Computed values

TiNbTc (I4mm, no. 107) was studied in DFT-r2SCAN, where its bulk modulus equals 191 GPa.